Within PET-OMat-S (machine-learned potential), BaNi3 (R-3m) (+1% uniaxial strain along [0001]) is found to have a lowest Γ-point phonon frequency excluding acoustic modes (imaginary reported as negative) of 49.62 cm^-1.
Within DFT (PBEsol), Ti2Pt2GeSn (R3m) is found to have an average volume per atom of 18.4 Å^3/atom.
BeMg₃Se₂Te₂ (Pmm2, No. 25) was studied in r2SCAN meta-GGA (remark: doubtful), where its m_h* (harmonic average over directions) equals 0.509 m_0.
Cs₂NaTaTe₃Se (Cm, No. 8) was studied in HSE06 hybrid DFT, where its calculated bandgap equals 2.14 eV.
Within MS2, LiYPtPb (F-43m, No. 216) is found to have a calculated bandgap of 0.54 eV.
Within MACE-MPA-0+D3(BJ) (machine-learned potential), CdHgZn₅Te₇ (R3m, No. 160) is found to have a bulk elastic modulus of 48 GPa.
Within r2SCAN meta-GGA, Er₂BiTe (R-3m, No. 166) (at 4.5 GPa) is found to have a calculated bandgap of 0.00 eV.
Ga₄P₃N (Pm-3m, No. 221) was studied in MACE-MPA-0 (machine-learned potential), where its average volume per atom equals 15.0 Å^3/atom.
Within rev-vdW-DF2, BaPbI (R-3m) is found to have a bulk elastic modulus of 17 GPa.
KZn₂BO₃Br₂ (R32, No. 155) was studied in r2SCAN+D3(BJ), where its orientationally averaged electronic relative permittivity ε_r,∞ equals 2.558, its isotropically averaged refractive index n(λ → ∞) equals 1.599 and its refractive index difference n_e − n_o equals 0.036.
Within HSE06 hybrid DFT, ThCr2Si2-type SmIr₂Si₂ is found to have a calculated bandgap of 0.00 eV.
LiIrSe₂ (P-3m1, No. 164) was studied in HSE06 hybrid DFT, where its calculated bandgap equals 1.68 eV.